| Crystal | Symmetry | Theory | Result |
|---|---|---|---|
| Y3MgIn2 | Cmmm, No. 65 | r²SCAN | states at the Fermi level 0.60 per eV per atom |
| ScCu2Zn10 | Fmmm, No. 69 | r²SCAN | mean Bader basin volume (Sc) 12.3 Å³; mean Bader basin volume (Cu) 13.2 Å³; mean Bader basin volume (Zn) 14.6 Å³ |
| LaCoGeN | P4/nmm, No. 129 | r²SCAN | calculated band gap 0.00 eV |
| PtAlO2 | P63/mmc | r²SCAN | unscreened plasma energy of free electrons 4.85 eV; least unscreened plasma energy over polarisations 0.49 eV; lowest plasmon 5.35 eV; plasmonic quality −ε1/ε2 at 633 nm 0.06; sunlight absorbed by an opaque piece 53 %; daylight through a 10 nm film 66 % |